DFT results

| formula | space group | case | theory | EA [eV] | observed |
|---|---|---|---|---|---|
| Cu2CdSiSe3S | Cm | (010)-oriented surface, Cu-terminated, with Se beneath, from the bulk band edges | DFT-r2SCAN | 4.5 | - |
| BaSe | Pm-3m | (111)-oriented surface, terminated by half a layer of Se, with Ba beneath, from the bulk band edges | DFT-HSE06 | 2.6 | BaSe (cubic, Fm-3m): electron affinity 0.95 eV (298 K) |